Calculated properties

Within PBEsol on r2SCAN+rVV10 geometries, an isolated slab with 6 metal-atom layers built from bulk ferroelectric Pca21 HfO2 in the (100) orientation (polar axis c, with 1 H2O taken up on each face per 25 Å² cell) (remark: the same calculation in r2SCAN+rVV10 missed its lab check) is found to have a surface energy (mean of both faces, relative to the crystal and free H2O at 0 K) of 0.4 J/m² and an energy change from the bare film (per H2O taken up, negative if favorable) of -1.983 eV.
Within r2SCAN + Boltzmann transport with electron-phonon scattering, D022-TiGa3 (remark: this method missed its lab check) is found to have a phonon-limited resistivity at 295 K (along a) of 11.4 μΩ cm, a phonon-limited resistivity at 295 K (along c) of 12.7 μΩ cm, a phonon-limited resistivity at 295 K (from the conductivity's mean over directions) of 11.8 μΩ cm and an electron mean free path at 295 K, as ρλ over the phonon-limited resistivity of 12.2 nm.
Within DFT (r2SCAN), an O atom (bonded to 3 In; 2.25 Å from the defect) at an O vacancy (charge +2; the missing O was bonded to 3 In and 1 Ga; nearest metals In at 2.0 Å, In at 2.2 Å, Ga at 2.8 Å, In at 2.8 Å and In at 3.5 Å) in a-InGaZnO4 (cooling rate 270 K/ps) (remark: not checked against measurements; a learned potential made the glass; the structure isn't a minimum in HSE06; includes a lasting rearrangement of the glass; without the cell's charged background, about 0.2 eV higher per unit of positive charge; with the core hole its sign may differ) is found to have an initial-state O 1s binding-energy shift (relative to its element's mean in the defect-free film) of 0.07 eV and an initial-state O 1s binding-energy shift (relative to the same atom without the defect) of 0.11 eV.
Within ωB97M-V//ωB97X-D3(BJ), gaseous RuMe4 (name: tetramethylruthenium) is found to have a Ru 4d share of the orbital emptied by vertical ionization of 88 %, a H 1s share of the orbital emptied by vertical ionization of 10 % and a root-mean-square radius of the orbital emptied by vertical ionization of 1.3 Å.